First-principles data

Compound	Symmetry	System	Method	Remark	Result
single Re atom on unsupported 1H-phase MoS2 monolayer with a pore left by removing one Mo and its full shell of six S	-	-	HSE06+rVV10 on r2SCAN+rVV10 geometries	the same calculation in r2SCAN+rVV10 missed its lab check; includes a lasting relaxation of the sheet; the empty opening is metastable; a second code binds it more weakly; a lower state that displaces an atom of the sheet isn't counted	Eb at the lowest-energy site, relative to the free atom (positive = bound) 7.29 eV
lone gallium adatom on suspended monolayer 1H-TaS2 with a tantalum monovacancy	-	-	rev-vdW-DF2	the same calculation in r2SCAN+rVV10 missed its lab check	Eb at the lowest-energy site, relative to the free atom (positive = bound) 5.14 eV; transition-state energy for penetration relative to the free atom -2.99 eV; most favourable site energy per Ga atom relative to bulk Ga -2.48 eV; transition-state energy for passing through the sheet, relative to bulk Ga -0.32 eV; energy at the most stable site relative to an adatom on the pristine sheet -1.91 eV; energy relative to an adatom on the pristine sheet at the transition state for passing through 0.25 eV
Cu	Fm-3m	N-S pair (interstitial N and S on Cu's site), 108-site supercell, 3.97 Å apart, sharing 1 host neighbour, N beside 6 Cu	PBEsol on rescaled r2SCAN geometries	not checked against measurements; may not be converged with the k-mesh	binding energy Eb (positive values indicate an attractive interaction) -0.026 eV
one Cs atom on free-standing graphene with a divacancy whose 4 rim atoms are replaced by N	-	-	rev-vdW-DF2 on r2SCAN+rVV10 geometries	the same calculation in r2SCAN+rVV10 missed its lab check	Eb at the lowest-energy site, relative to the free atom (positive = bound) 3.13 eV; transition-state energy for penetration relative to the free atom 4.57 eV; energy at the most stable site relative to an adatom on the pristine sheet -1.60 eV; energy relative to an adatom on the pristine sheet at the transition state for passing through 6.10 eV
one Ir atom on a suspended 1H-MoS2 monolayer having a single upper-face S vacancy, with 6% biaxial tensile strain	-	-	rev-vdW-DF2 on r2SCAN+rVV10 geometries	the same calculation in r2SCAN+rVV10 missed its lab check	Eb at the lowest-energy site, relative to the free atom (positive = bound) 6.65 eV; transition-state energy for penetration relative to the free atom -5.21 eV
single gold atom on free-standing graphene with a four-atom vacancy centred on one C with its three neighbours, its 6 edge atoms each bonded to one H	-	-	r2SCAN+rVV10	this method missed its lab check	Eb at the lowest-energy site, relative to the free atom (positive = bound) 1.30 eV; most favourable site energy per Au atom relative to bulk Au 2.52 eV; energy at the most stable site relative to an adatom on the pristine sheet -0.80 eV
isolated bismuth atom on a free-standing hexagonal BN monolayer with a divacancy	-	-	HSE06+rVV10 on r2SCAN+rVV10 geometries	the same calculation in r2SCAN+rVV10 missed its lab check	Eb at the lowest-energy site, relative to the free atom (positive = bound) 5.24 eV; transition-state energy for penetration relative to the free atom -2.67 eV; energy at the most stable site relative to an adatom on the pristine sheet -5.05 eV; energy relative to an adatom on the pristine sheet at the transition state for passing through -2.48 eV
Sb/1T-HfS2 monolayer with one upper-face S monovacancy (one Sb atom, no substrate)	-	-	r2SCAN+rVV10	this method missed its lab check; may not be converged	Eb at the lowest-energy site, relative to the free atom (positive = bound) 3.34 eV; transition-state energy for penetration relative to the free atom 1.40 eV; most favourable site energy per Sb atom relative to bulk Sb -0.55 eV; transition-state energy for passing through the sheet, relative to bulk Sb 4.19 eV; energy at the most stable site relative to an adatom on the pristine sheet -2.87 eV; energy relative to an adatom on the pristine sheet at the transition state for passing through 1.87 eV
one Zr adatom on free-standing 1L 1H-MoS2 with one substitutional Nb (Nb_Mo)	-	-	r2SCAN+rVV10	this method missed its lab check; a lower state that displaces an atom of the sheet isn't counted	Eb at the lowest-energy site, relative to the free atom (positive = bound) 4.43 eV; most favourable site energy per Zr atom relative to bulk Zr 1.52 eV; energy at the most stable site relative to an adatom on the pristine sheet -1.48 eV
one W atom on a free-standing 1H-WS2 monolayer with a top-bottom S vacancy pair at the closest possible separation	-	-	r2SCAN+rVV10	this method missed its lab check	Eb at the lowest-energy site, relative to the free atom (positive = bound) 4.55 eV; transition-state energy for penetration relative to the free atom -1.36 eV; most favourable site energy per W atom relative to bulk W 3.81 eV; transition-state energy for passing through the sheet, relative to bulk W 7.00 eV; energy at the most stable site relative to an adatom on the pristine sheet -3.12 eV; energy relative to an adatom on the pristine sheet at the transition state for passing through 0.06 eV
one Ni atom on a free-standing 1H-MoSe2 sheet with a MoSe3 vacancy complex cut from the top side, three Se neighbours of the missing Mo being absent	-	-	HSE06+rVV10 on r2SCAN+rVV10 geometries	the same calculation in r2SCAN+rVV10 missed its lab check	Eb at the lowest-energy site, relative to the free atom (positive = bound) 4.22 eV; energy at the most stable site relative to an adatom on the pristine sheet -2.25 eV
lone gold adatom on suspended monolayer 1H-WSe2 with a tungsten monovacancy	-	-	RPBE on r2SCAN+rVV10 geometries	the same calculation in r2SCAN+rVV10 missed its lab check	Eb at the lowest-energy site, relative to the free atom (positive = bound) 2.11 eV; transition-state energy for penetration relative to the free atom -2.07 eV; energy at the most stable site relative to an adatom on the pristine sheet -1.86 eV; energy relative to an adatom on the pristine sheet at the transition state for passing through -1.82 eV